DFT results

When a substitutional nitrogen dopant complexed with a substitutional carbon dopant in diamond cubic Si in Fd3̄m (charge -1, C3v symmetry, local vibrational mode: the 2nd highest of 2, 2-fold degenerate) is calculated with RPBE at r²SCAN's lattice, the harmonic mode frequency ω (64-site supercell, Brillouin zone sampled at one point) is 655 cm-1.
We ran rev-vdW-DF2 on the band of the bend of OH bonded to Si (the highest in wavenumber of 3 such; one mode per cell) at the reacting site after the step O-H* + Si(nPr)(OMe)3 → O-Si(nPr)(OMe)2* + MeOH on (101)-oriented alpha-cristobalite SiO₂ with 4.9 Q3 Si-OH surface sites per nm² (1.6 nm² surface cell) (remark: such values missed their lab check in r2SCAN+rVV10; the product may have lower forms) and found that its vibrational frequency in the harmonic approximation is 1045 cm-1.
When an interstitial hydrogen atom complexed with an yttrium-for-aluminum substitution in sapphire (Al₂O₃) (charge -1, C3 symmetry, local vibrational mode: the highest of 2, an asymmetric Al-H-Y stretch) is calculated with HSE06 at r²SCAN's lattice (remark: rough, as the stretch pulls hard on its neighbours), the vibrational frequency in the harmonic approximation is 2455 cm-1.
When the band of the N-H stretch of hydrogen-bonded NH2 bonded to two Si (the lower in wavenumber of 2 such; one mode per cell) at the reacting site before the step N-MoF5* + NH3 → N-MoF4(NH2)* + HF (earlier: MoF6 binds at N-H and loses F as HF; one surface proton had also moved) on β-Si3N4(0001) with 6.0 NH2 and 6.0 NH per nm² (1.5 nm² cell) is calculated with rev-vdW-DF2 (remark: such values missed their lab check in r2SCAN+rVV10), the vibrational frequency in the harmonic approximation is 2792 cm-1.